Computed values

rs-AlN with 8.33 cation% Mg and 8.33 cation% Ge, fully relaxed Al40Mg4Ge4N48 supercell, one special quasi-random structure by PBEsol (remark: the same calculation in r2SCAN+rVV10 missed its lab check) => ΔE relative to wurtzite 223.3 meV per formula unit
zinc-blende-type ZnO alloyed with Li and Al at cation fractions of 4.17% and 4.17%, respectively, fully relaxed Zn44Li2Al2O48 supercell, one special quasi-random structure by HSE06 on r2SCAN+rVV10 geometries (remark: not checked against measurements) => ΔE relative to wurtzite 30.2 meV per formula unit
rs-AlN with 8.33 cation% Be and 8.33 cation% Ti, fully relaxed Al40Be4Ti4N48 supercell, one special quasi-random structure by PBEsol (remark: the same calculation in r2SCAN+rVV10 missed its lab check) => ΔE relative to wurtzite 164.3 meV per formula unit
rock salt AlN with Be on 8.33% of the cation sites and Sn on 8.33% of the cation sites, stress-free, one quasi-random Al40Be4Sn4N48 cell by r2SCAN (remark: the same calculation in r2SCAN+rVV10 missed its lab check) => ΔE relative to wurtzite 406.5 meV per formula unit
zinc-blende-type AlN alloyed with Li and Hf at cation fractions of 2.08% and 4.17%, respectively, fully relaxed Al45Hf2LiN48 supercell, one special quasi-random structure by r2SCAN (remark: not checked against measurements) => ΔE relative to wurtzite 62.3 meV per formula unit
Be/Ti co-substituted GaN in the layered hexagonal phase, kept flat, with cation-site fractions of 8.33% and 8.33%, respectively, fully relaxed Ga40Be4Ti4N48 supercell, one special quasi-random structure by r2SCAN (remark: not checked against measurements) => ΔE relative to wurtzite 377.6 meV per formula unit
B3-type Zn0.67Mg0.33O:Al with cation-site occupancies of 8.33% Al and 4.17% compensating vacancies, fully relaxed Zn26Mg16Al4O48 supercell, one special quasi-random structure by HSE06 on r2SCAN+rVV10 geometries (remark: not checked against measurements) => ΔE relative to wurtzite 37.1 meV per formula unit
rs-AlN with 16.7 cation% Ga and 16.7 cation% Y, fully relaxed Al32Ga8Y8N48 supercell, one special quasi-random structure by r2SCAN+rVV10 (remark: this method missed its lab check) => ΔE relative to wurtzite 394.4 meV per formula unit
Be/Hf co-substituted GaN in the layered hexagonal phase, kept flat, with cation-site fractions of 16.7% and 16.7%, respectively, fully relaxed Ga32Be8Hf8N48 supercell, one special quasi-random structure by PBEsol (remark: not checked against measurements) => ΔE relative to wurtzite 278.3 meV per formula unit
rs-AlN with 25 cation% Mg and 8.33 cation% W, fully relaxed Al32Mg12W4N48 supercell, one special quasi-random structure by r2SCAN (remark: the same calculation in r2SCAN+rVV10 missed its lab check) => ΔE relative to wurtzite 107.1 meV per formula unit
cubic zinc blende AlN with P replacing 2.08% of the anions, supercell of Al48PN47, σ_ij = 0 for all components by LDA (remark: not checked against measurements) => ΔE relative to wurtzite 42.3 meV per formula unit
layered hexagonal (held flat) Al0.67Sc0.33N with Hf on 8.33% of the cation sites and C on 8.33% of the anion sites, stress-free, one quasi-random Al28Sc16Hf4C4N44 cell by HSE06 on r2SCAN+rVV10 geometries (remark: not checked against measurements) => ΔE relative to wurtzite 69.4 meV per formula unit
zinc blende AlN doped with 25% Y on the cation sites, fully relaxed Al36Y12N48 supercell, one special quasi-random structure by r2SCAN (remark: not checked against measurements) => ΔE relative to wurtzite 15.4 meV per formula unit
B3-type Zn0.67Mg0.33O:Al with cation-site occupancies of 4.17% Al and 2.08% compensating vacancies, fully relaxed Zn29Mg16Al2O48 supercell, one special quasi-random structure by LDA (remark: not checked against measurements) => ΔE relative to wurtzite 31.1 meV per formula unit
rs-ZnO with 8.33 cation% Li and 8.33 cation% Al, fully relaxed Zn40Li4Al4O48 supercell, one special quasi-random structure by r2SCAN+rVV10 (remark: this method missed its lab check) => ΔE relative to wurtzite 81.0 meV per formula unit
layered hexagonal ZnO with Zr donors on 4.17% of the cation sublattice and compensating metal-site vacancies on 4.17% of it, flat layers imposed, fully relaxed Zn44Zr2O48 supercell, one special quasi-random structure by HSE06 on r2SCAN+rVV10 geometries (remark: not checked against measurements) => ΔE relative to wurtzite 90.5 meV per formula unit
zinc blende GaN with Be on 8.33% of the cation sites and Ge on 8.33% of the cation sites, stress-free, one quasi-random Ga40Be4Ge4N48 cell by r2SCAN+rVV10 (remark: not checked against measurements) => ΔE relative to wurtzite -6.2 meV per formula unit
rock salt Zn0.67Mg0.33O with In on 4.17% of the cation sites and compensating vacancies on 2.08% of the cation sites, stress-free, one quasi-random Zn29Mg16In2O48 cell by r2SCAN (remark: the same calculation in r2SCAN+rVV10 missed its lab check) => ΔE relative to wurtzite 30.3 meV per formula unit
layered hexagonal (held flat) GaN with Sr on 12.5% of the cation sites and Ge on 12.5% of the cation sites, stress-free, one quasi-random Ga36Sr6Ge6N48 cell by r2SCAN+rVV10 (remark: not checked against measurements) => ΔE relative to wurtzite 432.8 meV per formula unit
rs-GaN with 25 cation% Ca and 25 cation% Ge, fully relaxed Ga24Ca12Ge12N48 supercell, one special quasi-random structure by PBEsol (remark: the same calculation in r2SCAN+rVV10 missed its lab check) => ΔE relative to wurtzite 392.3 meV per formula unit
zinc blende GaN with Zn on 25% of the cation sites and Sn on 25% of the cation sites, stress-free, one quasi-random Ga24Zn12Sn12N48 cell by r2SCAN (remark: not checked against measurements) => ΔE relative to wurtzite 1.8 meV per formula unit
rs-AlN with 4.17 cation% Sr and 4.17 cation% Ge, fully relaxed Al44Sr2Ge2N48 supercell, one special quasi-random structure by r2SCAN (remark: the same calculation in r2SCAN+rVV10 missed its lab check) => ΔE relative to wurtzite 462.3 meV per formula unit
zinc blende BeO doped with 41.7% Mg on the cation sites, fully relaxed Be28Mg20O48 supercell, one special quasi-random structure by HSE06 on r2SCAN+rVV10 geometries (remark: not checked against measurements) => ΔE relative to wurtzite 39.4 meV per formula unit
Li/Ta co-substituted AlN in the layered hexagonal phase, kept flat, with cation-site fractions of 16.7% and 16.7%, respectively, fully relaxed Al32Li8Ta8N48 supercell, one special quasi-random structure by r2SCAN (remark: not checked against measurements) => ΔE relative to wurtzite 45.0 meV per formula unit
layered hexagonal (held flat) GaN with Mg on 4.17% of the cation sites and Sn on 4.17% of the cation sites, stress-free, one quasi-random Ga44Mg2Sn2N48 cell by LDA (remark: not checked against measurements) => ΔE relative to wurtzite 447.0 meV per formula unit
rock salt-type ZnO:Mn (33.3% of cations), fully relaxed Zn32Mn16O48 supercell, one special quasi-random structure by LDA (remark: the same calculation in r2SCAN+rVV10 missed its lab check; an electronic state is unsure; a structure has almost no gap, so the k-mesh may be too coarse) => ΔE relative to wurtzite 150.8 meV per formula unit
layered hexagonal Zn0.67Mg0.33O with Si donors on 2.08% of the cation sublattice and compensating metal-site vacancies on 2.08% of it, flat layers imposed, fully relaxed Zn30Mg16SiO48 supercell, one special quasi-random structure by LDA (remark: not checked against measurements) => ΔE relative to wurtzite 35.9 meV per formula unit
zinc blende GaN with Nd on 25% of the cation sites, stress-free, one quasi-random Ga36Nd12N48 cell by PBEsol (remark: not checked against measurements) => ΔE relative to wurtzite 69.1 meV per formula unit
layered hexagonal (held flat) Al0.75Sc0.25N with Ca on 4.17% of the cation sites and O on 4.17% of the anion sites, stress-free, one quasi-random Al34Sc12Ca2N46O2 cell by LDA (remark: not checked against measurements) => ΔE relative to wurtzite 79.3 meV per formula unit
B3-type Zn0.67Mg0.33O:Ga with cation-site occupancies of 4.17% Ga and 2.08% compensating vacancies, fully relaxed Zn29Mg16Ga2O48 supercell, one special quasi-random structure by r2SCAN (remark: not checked against measurements) => ΔE relative to wurtzite 35.5 meV per formula unit
zinc blende BeO with Zn on 41.7% of the cation sites, stress-free, one quasi-random Be28Zn20O48 cell by r2SCAN+rVV10 (remark: not checked against measurements) => ΔE relative to wurtzite -14.4 meV per formula unit
zinc blende GaN with Zn on 25% of the cation sites and Mo on 8.33% of the cation sites, stress-free, one quasi-random Ga32Zn12Mo4N48 cell by r2SCAN (remark: not checked against measurements; an electronic state is unsure; a structure has almost no gap, so the k-mesh may be too coarse) => ΔE relative to wurtzite -33.7 meV per formula unit